Calculated properties

compound	symmetry	case	lab value	functional	incompressibility [GPa]
Zr₆CSb	R-3	-	-	DFT (PBEsol)	111
Pd3Al	Pm-3m	-	-	BEEF-vdW	150
Pd7Ag	Fm-3m	-	-	PET-OMAD-S (machine-learned potential)	186
CuBS₂	P2₁	-	-	DFT (PBEsol)	73
Ba4AsI5	Immm	-	-	SOGGA	17
Ba₄Pd₄Li₃CdZn₄	R3m	-	-	PET-OMat-S (machine-learned potential)	35
Hf₃Si₅Ge	C2	on the lattice of Ti3Si5Ge	-	PET-MAD-S 1.6 (machine-learned potential)	213
CsBiTe2	R3m	-	-	DFT (PBEsol)	27
Ti₆Cd₂C	Fm-3m	-	-	MACE-MPA-0 (machine-learned potential)	114
Ge2TiSiO8	Pmmm	-	-	rigid-ion Morse (force field)	275
ordered YTe₀.₅S₀.₅	R3m	-	-	DFT (LDA)	91
Tl₂O₆BrCl	R3m	-	-	BLYP	13
Sr₄In₂Zn₆Sn₃Ge₅	Fmm2	-	-	PET-MAD-S 1.6 (machine-learned potential)	53
PdNi5	P-62m	-	-	DFT (PBEsol)	220
Fe6IrAl	R-3m	-	-	DFT (r2SCAN)	176
calcium molybdenum oxide (CaMoO₄)	I4₁/a	at 16 GPa	CaMoO4 (I41/a) at ambient pressure: bulk modulus 83 GPa	PET-MAD-S 1.6 (machine-learned potential)	153
Zr2PdAuGa4	Amm2	-	-	MACE-MPA-0 (machine-learned potential)	124
KZn4P3	R-3m	-	-	DFT (PBEsol)	55
MgAgZn₂Se₄	Ama2	-	-	PET-OMat-S (machine-learned potential)	50
Ir₂CoPtSi₂	P3m1	-	-	PET-OMat-S (machine-learned potential)	220
Fe₂Pt₃Pd₇	C2/m	-	-	EAM (force field)	236
Rb₂PdS₂	Cmc2₁	-	-	PET-OMat-S (machine-learned potential)	30
Ag₂In₃Bi	Fmm2	-	-	hybrid DFT (HSE06)	53
MgCd₃Zn₂S₆	P3m1	-	-	PET-OMAD-S+D3(BJ) (machine-learned potential)	68